PBEsol predicts that Ba2Ta3O8 [C2/m] has a heat of formation of -2.78 eV per atom.